Calculated properties

compound & symmetry & functional & remark & result \\
\hline
wurtzite-derived BeSiN2 & - & GW (G0W0 from r2SCAN) & - & calculated direct gap Eg,dir 7.186 eV \\
ordered Hf0.75Ti0.25Zn & No. 229 & r²SCAN & doubtful: the cell and its end members may not have kept one structure & TiZn–HfZn mixing energy (P4/mmm endmembers as reference) 20.79 meV atom⁻¹ \\
Li2ZnSnS2Se2 & No. 5 & DFT-LDA & - & conduction-band effective mass 0.19 m_0 \\
MgIr2Sn2 & No. 164 & MACE-MPA-0 (machine-learned potential) & - & atomic volume 19.1 Å³ per atom \\